Computed values

Li₂TiO₃ (lithium metatitanate) (space group Cmc2₁); r²SCAN; net moment: 0.00 μB per atom
FeMoO4 (space group I41md); PBE+U; net moment: 0.00 μB per atom
NaVTeO₆ (space group Imma); r²SCAN; computed band gap: 1.91 eV
K₃NiS₃ (space group C2/m); r²SCAN; density: 2.33 g/cm³; energy above competing phases: 31 meV/atom; cohesive energy: 3.32 eV/atom
orthorhombic CaHfO3 (space group Pnma); HSE; energy of formation: -3.46 eV per atom [experiment: formation enthalpy -433 kcal/mol, or -3.755 eV/atom (298 K)]
wurtzite aluminum phosphide; r²SCAN; net moment: 0.00 μB per atom
α-cristobalite gallium phosphate; r2SCAN0; net moment: 0.00 μB per atom
LaAl₄ (space group I4/mmm); r²SCAN; energy of formation: -0.38 eV per atom [experiment: LaAl4 (β'): formation enthalpy -176 kJ/mol]
BaAl₂Si₄ (space group Cmc2₁); r2SCAN+D3; computed band gap: 0.00 eV
Mn₂OCl₂ (space group I4̄m2); r2SCAN+U+rVV10; volume: 20.0 Å³ per atom
Cr₇O₁₂ (space group R3c); r2SCAN+U; largest atomic moment: 2.27 μB; magnetisation: 1.11 T; size of the spin polarisation at Fermi level: 100 %; lead of parallel spins over the best other order: 34.2 meV per magnetic atom
LiTaWO₆ (space group R3); r²SCAN; volume: 12.6 Å³ per atom